Computed values

Task: estimate the r²SCAN result for ordered Mg₀.₅Cd₀.₂₅Zn₀.₂₅S (Pmn2₁, no. 31).
Answer: electronic contribution to the dielectric constant from r2SCAN 4.50

Q: What does r²SCAN give for AsTeS₂ (P1, no. 1)?
A: The electronic contribution to the dielectric constant from r2SCAN is 5.94.

Task: estimate the r²SCAN result for ordered Ga₀.₇₅Al₀.₂₅Se (P6₃mc, no. 186).
Answer: electronic contribution to the dielectric constant from r2SCAN 6.51

Task: estimate the r²SCAN result for M-ErTaO₄.
Answer: electronic contribution to the dielectric constant from r2SCAN 4.33

Task: estimate the r²SCAN result for AgAlSeS (Cc, no. 9).
Answer: electronic contribution to the dielectric constant from r2SCAN 5.68

Task: estimate the r²SCAN result for Tl₄V₂O₇ (P3̄m1, no. 164).
Answer: electronic contribution to the dielectric constant from r2SCAN 5.19

Task: estimate the r²SCAN result for Cs₂MgSnTe₄ (I4̄2m, no. 121).
Answer: electronic contribution to the dielectric constant from r2SCAN 5.64

Task: estimate the r²SCAN result for Cu6Zn3Sn3Se4S8 (Cm).
Answer: electronic contribution to the dielectric constant from r2SCAN 10.84

Q: What does r²SCAN give for wurtzite-kesterite Ag₂ZnSiS₄?
A: The electronic contribution to the dielectric constant from r2SCAN is 5.85.

Task: estimate the r²SCAN result for HgP₂ (P4₃2₁2, no. 96).
Answer: electronic contribution to the dielectric constant from r2SCAN 11.86

Q: What does r²SCAN give for AgZn₂AlS₄ (I4̄2m, no. 121)?
A: The electronic contribution to the dielectric constant from r2SCAN is 5.40.

Q: What does r²SCAN give for Ge₈Si₁₅CS₄₈ (P1, no. 1)?
A: The electronic contribution to the dielectric constant from r2SCAN is 5.29.

Q: What does r²SCAN give for Sr2TaN3 (C2/c)?
A: The electronic contribution to the dielectric constant from r2SCAN is 5.30.

Q: What does r²SCAN give for Cu₂BeSiTe₄ (I4̄2m, no. 121)?
A: The electronic contribution to the dielectric constant from r2SCAN is 10.77.

Task: estimate the r²SCAN result for ordered Hf₀.₂₅Zr₀.₇₅O₂ (P1̄, no. 2).
Answer: electronic contribution to the dielectric constant from r2SCAN 4.78

Q: What does r²SCAN give for Lu₂TiO₅ (Cmcm, no. 63)?
A: The electronic contribution to the dielectric constant from r2SCAN is 4.16.

Q: What does r²SCAN give for Zn4TeSe3 (R3m)?
A: The electronic contribution to the dielectric constant from r2SCAN is 6.83.

Task: estimate the r²SCAN result for Ba₃Ho₂O₆ (I4/mmm, no. 139).
Answer: electronic contribution to the dielectric constant from r2SCAN 3.87

Task: estimate the r²SCAN result for ordered CuBSe₀.₅S₁.₅ (C2, no. 5).
Answer: electronic contribution to the dielectric constant from r2SCAN 8.08

Task: estimate the r²SCAN result for Cu2CdSiSe2S2 (C2).
Answer: electronic contribution to the dielectric constant from r2SCAN 7.55

Task: estimate the r²SCAN result for KAgSe (P4/nmm, no. 129).
Answer: electronic contribution to the dielectric constant from r2SCAN 5.51

Q: What does r²SCAN give for stannite-type Cu₂ZnSiSe₄?
A: The electronic contribution to the dielectric constant from r2SCAN is 8.38.

Q: What does r²SCAN give for Zn16SnGe8Si7N32 (P1)?
A: The electronic contribution to the dielectric constant from r2SCAN is 5.19.

Task: estimate the r²SCAN result for SrZn₂O₃ (Immm, no. 71).
Answer: electronic contribution to the dielectric constant from r2SCAN 4.14

Task: estimate the r²SCAN result for NaNbS2 (P63/mmc).
Answer: electronic contribution to the dielectric constant from r2SCAN 10.59

Q: What does r²SCAN give for PbSO3 (Pnma)?
A: The electronic contribution to the dielectric constant from r2SCAN is 4.15.

Q: What does r²SCAN give for In₃Al₈AsP₁₂ (P1, no. 1)?
A: The electronic contribution to the dielectric constant from r2SCAN is 9.60.

Q: What does r²SCAN give for Sn2(BF4)F3 (Pnma)?
A: The electronic contribution to the dielectric constant from r2SCAN is 2.67.

Task: estimate the r²SCAN result for RbYTe₂ (P6₃/mmc, no. 194).
Answer: electronic contribution to the dielectric constant from r2SCAN 5.80

Q: What does r²SCAN give for Mg₃SeS₂ (P3̄m1, no. 164)?
A: The electronic contribution to the dielectric constant from r2SCAN is 5.19.

Task: estimate the r²SCAN result for Ag₂HgSiSe₄ (I4̄, no. 82).
Answer: electronic contribution to the dielectric constant from r2SCAN 8.45

Task: estimate the r²SCAN result for pyroxene CaZnGe₂O₆.
Answer: electronic contribution to the dielectric constant from r2SCAN 3.48